{"compound": "alpha-quartz SiO2", "space_group": "P3221", "system": "C on Si's site next to Sn on Si's site, charge +1, spin 1/2, about C1 symmetry, nucleus: O with 1 Si at 1.67 Å, with the most spin", "method": "HSE06", "isotropic ¹⁷O HFCC [MHz]": -40.2, "b(¹⁷O) in A∥ = a + 2b [MHz]": -135, "CQ(¹⁷O) [MHz]": -15.8, "asymmetry parameter of the electric-field-gradient (EFG) tensor": 0.50, "spin-up minus spin-down electron count in the atom's Voronoi cell [electrons]": 0.930, "PAW-sphere s spin population of the atom [electrons]": 0.012}
{"compound": "InGaZnO₄ (IGZO)", "space_group": "P2/m", "system": "substitutional N on the O site paired with substitutional W on the In site, cation-ordered structure, lowest-energy configuration for each charge state", "method": "r2SCAN", "remark": "the supercell may bias an open shell's anisotropy; not checked against measurements", "lowest eigenvalue of the elastic dipole tensor in charge state +1, with the Fermi level at the VBM (positive for lattice expansion) [eV]": -3.5, "intermediate principal value of the force dipole tensor (elastic dipole, positive for dilation of the crystal) in the +1 charge state, EF at the valence band top [eV]": -3.0, "maximum principal elastic dipole, charge +1, EF − E_VBM = 0 (positive for expansion) [eV]": 5.2}
{"compound": "clean Ru(0001)", "system": "reaction [C4H9N]H* + HfCp(NMe2)3 → [C4H9N]Hf(C5H5)(NMe2)2* + HNMe2 (HfCp(NMe2)3 = (cyclopentadienyl)tris(dimethylamido)hafnium) at a full inhibitor layer of butylamine (bound by BuNH2 → C4H10N* + ½ H2; 2.5 per nm²), in-plane cell area 1.57 nm²", "method": "optB88-vdW//r2SCAN+rVV10", "remark": "not checked against measurements; an unconfirmed saddle", "ΔETS (vs. separated reactants) [eV]": 0.32, "activation energy Ea referenced to the adsorbed state [eV]": 1.42}
{"compound": "silicon-I", "system": "substitutional Ga paired with substitutional Pt, M_tot = 1 μ_B at q = 0, M_tot = 0 μ_B at q = -1", "method": "r2SCAN", "remark": "the spin is unsure", "mass-weighted lattice relaxation ΔQ between the 0 and -1 charge states [amu^½ Å]": 2.70, "peak atomic displacement for the 0/-1 charge-state pair [Å]": 0.14}
{"compound": "free-standing (1̄11) slab of monoclinic (P21/c) HfO₂ with 5 cation layers", "system": "adsorbate density 5 H₂O/44 Å² on each face", "method": "r2SCAN+rVV10", "remark": "not checked against measurements", "cation Bader charge averaged over cation layer 1 on both sides (layer 1 = outermost) [e]": 2.66, "cation Bader charge averaged over cation layer 2 on both sides (layer 1 = outermost) [e]": 2.65, "cation Bader charge averaged over cation layer 3 on both sides (layer 1 = outermost) [e]": 2.66}
{"compound": "alpha-alumina", "system": "substitutional As on the Al site, charge -1, spin 1/2, about C3 symmetry, nucleus: O with 4 Al at 1.87 to 1.99 Å, 2.9 Å from the atom with the most spin, mean of 3 alike", "method": "DD-PBE0 on HSE06 geometries", "isotropic ¹⁷O HFCC [MHz]": -20.9, "b(¹⁷O) in A∥ = a + 2b [MHz]": -3.67, "CQ(¹⁷O) [MHz]": 2.27, "spin-up minus spin-down electron count in the atom's Voronoi cell [electrons]": 0.035}